{"compound": "Lu2PtSi", "space_group": "#225", "method": "DFT-r2SCAN", "net moment [μB/atom]": 0.00}
{"compound": "InGeTe3", "space_group": "R-3", "method": "r2SCAN+rVV10", "net moment [μB/atom]": 0.00}
{"compound": "Sr3Sc2O5Te", "space_group": "#123", "method": "r2SCAN+rVV10", "net moment [μB/atom]": 0.00}
{"compound": "Cr3PtN", "space_group": "#221", "method": "DFT-PBE", "net moment [μB/atom]": 0.22}
{"compound": "K4Sr2Sb2O", "space_group": "#139", "method": "DFT-r2SCAN", "net moment [μB/atom]": 0.00}
{"compound": "TiFeOsSi", "space_group": "#156", "method": "DFT-r2SCAN", "net moment [μB/atom]": 0.00}
{"compound": "AgMoO2(AsO4)", "space_group": "#2", "method": "DFT-r2SCAN", "net moment [μB/atom]": 0.00}
{"compound": "NaPd2PtCd2", "space_group": "#123", "method": "DFT-r2SCAN", "net moment [μB/atom]": 0.00}
{"compound": "KNaSeS2", "space_group": "#36", "method": "r2SCAN+rVV10", "net moment [μB/atom]": 0.00}
{"compound": "BaPtBi", "space_group": "#194", "method": "DFT-r2SCAN", "remark": "the magnetic order is undecided", "net moment [μB/atom]": 0.08}
{"compound": "KTiF5", "space_group": "#83", "method": "DFT-r2SCAN", "net moment [μB/atom]": 0.00}
{"compound": "Nb2PN", "space_group": "P63/mmc", "method": "DFT-r2SCAN", "net moment [μB/atom]": 0.00}
{"compound": "NaLuS2", "space_group": "#166", "method": "DFT-r2SCAN", "net moment [μB/atom]": 0.00}
{"compound": "La7Pd3", "space_group": "#186", "method": "DFT-r2SCAN", "net moment [μB/atom]": 0.00}
{"compound": "CsNaPdC2", "space_group": "#25", "method": "DFT-r2SCAN", "net moment [μB/atom]": 0.00}
{"compound": "Yb4Rh7Ge6", "space_group": "#229", "method": "DFT-r2SCAN", "remark": "the magnetic order is undecided", "net moment [μB/atom]": 0.09}
{"compound": "PaO2Br", "space_group": "#63", "method": "DFT-r2SCAN", "net moment [μB/atom]": 0.00}
{"compound": "Na2BaUOS4", "space_group": "#6", "method": "DFT-r2SCAN", "net moment [μB/atom]": 0.00}
{"compound": "TiNi2Si2", "space_group": "#139", "method": "DFT-r2SCAN", "remark": "the magnetic order is undecided", "net moment [μB/atom]": 0.07}
{"compound": "PaSc3Cd4", "space_group": "#229", "method": "DFT-r2SCAN", "remark": "the magnetic order is undecided", "net moment [μB/atom]": 0.39}
{"compound": "Bi2Ge3Te6", "space_group": "#160", "method": "r2SCAN+D4", "net moment [μB/atom]": 0.00}
{"compound": "Nb2HTe4", "space_group": "R3m", "method": "DFT-r2SCAN", "net moment [μB/atom]": 0.14}
{"compound": "SbB5As4O20", "space_group": "#82", "method": "r2SCAN+rVV10", "net moment [μB/atom]": 0.00}
{"compound": "TaSbO4", "space_group": "#15", "method": "DFT-r2SCAN", "net moment [μB/atom]": 0.00}